Task: estimate the G₀W₀@r²SCAN result for oldhamite (CaS).
Answer: calculated excess of the least direct gap over the band gap by G0W0, before the exciton 0.90 eV

Q: What does G₀W₀@r²SCAN give for O25P6Si2Sn3 (No. 148)?
A: The calculated excess of the least direct gap over the band gap by G0W0, before the exciton is 0.00 eV.

Q: What does G₀W₀@r²SCAN give for cubic BaF2?
A: The calculated excess of the least direct gap over the band gap by G0W0, before the exciton is 0.11 eV.

Q: What does G₀W₀@r²SCAN give for α-O5V2 (No. 59)?
A: The calculated excess of the least direct gap over the band gap by G0W0, before the exciton is 0.32 eV.

Q: What does G₀W₀@r²SCAN give for Sn2(AsO4)(PO4)(OH)2·2H2O (No. 1)?
A: The calculated excess of the least direct gap over the band gap by G0W0, before the exciton is 0.02 eV.

Task: estimate the G₀W₀@r²SCAN result for H2SiCO (No. 36).
Answer: calculated excess of the least direct gap over the band gap by G0W0, before the exciton 0.00 eV

Q: What does G₀W₀@r²SCAN give for BaCuLiO5Sc2Sr2Te2 (No. 119)?
A: The calculated excess of the least direct gap over the band gap by G0W0, before the exciton is 0.08 eV.

Task: estimate the G₀W₀@r²SCAN result for Mg4CdO5 (C2/m).
Answer: calculated excess of the least direct gap over the band gap by G0W0, before the exciton 0.51 eV

Task: estimate the G₀W₀@r²SCAN result for HoO4V (No. 141) (remark: 4f levels left out).
Answer: calculated excess of the least direct gap over the band gap by G0W0, before the exciton 0.00 eV

Task: estimate the G₀W₀@r²SCAN result for MgO6Sb2 (No. 150).
Answer: calculated excess of the least direct gap over the band gap by G0W0, before the exciton 0.08 eV

Task: estimate the G₀W₀@r²SCAN result for GaO (No. 61).
Answer: calculated excess of the least direct gap over the band gap by G0W0, before the exciton 0.00 eV

Task: estimate the G₀W₀@r²SCAN result for HfZrN2IBr (P21/m).
Answer: calculated excess of the least direct gap over the band gap by G0W0, before the exciton 0.00 eV

Q: What does G₀W₀@r²SCAN give for Ge2O5Pb (No. 14)?
A: The calculated excess of the least direct gap over the band gap by G0W0, before the exciton is 0.34 eV.